First-principles data

compound; symmetry; system; functional; result
Hf2PdCu; P4/mmm; (110) surface, 4.6 Å film; DFT-PBEsol; work function 4.06 eV
orthorhombic Sc2SiS; Cmcm; point defect As_Si, 1 in 8; DFT-PBEsol; density of states within about 0.4 eV of the Fermi level 0.500 states/eV per atom